Simulation summary

Zn3SeS2 (Cc, no. 9) | r²SCAN | lattice thermal conductivity in its best direction at 300 K by the Boltzmann equation in r2SCAN: 19.31 W/(m K) | rise in the lattice thermal conductivity in r2SCAN at 300 K with one isotope of each element: 5.06 %
Ba-Sn-Bi compound Ba4Sn2Bi5 (P2/m, no. 10) | Meep, on r2SCAN+rVV10 | contrast of the mask's dense lines: 93.8 % | mask's difference in best focus between two pitches: 13.0 nm
In4SbS8 (F-43m) | r2SCAN+rVV10, with independent particles | film's extinction coefficient k at 193 nm: 2.09 | film's refractive index n at 193 nm: 2.20
InSiS3 (R-3, no. 148) | a fit to the RPA's screening (on r2SCAN's bands) | inverse range of the screening: 1.26 Å⁻¹
CuHgInTe3 (copper mercury indium telluride) (Cm, no. 8) | HSE06+D3 | net magnetic moment: 0.00 μB/atom
CuAs (P63/mmc) | r²SCAN | density: 7.28 g/cm³ | energy above competing phases: 62 meV/atom | cohesive energy: 3.33 eV/atom | states at Fermi level: 0.42 per eV per atom
Li4Fe(P3O9)2·4H2O (P-1) | r2SCAN+U (remark: the magnetic order is undecided) | largest atomic moment: 3.49 μB | magnetisation: 0.11 T | lead of parallel spins over the best other order: 0.0 meV per magnetic atom
HoCrO3 (Pnma) | r²SCAN | depth of absorption at 30.4 nm by TDDFT: 9.9 nm | depth of absorption at 58.4 nm by TDDFT: 7.2 nm | reflectance at 30.4 nm by TDDFT: 2.93 % | reflectance at 58.4 nm by TDDFT: 9.4 %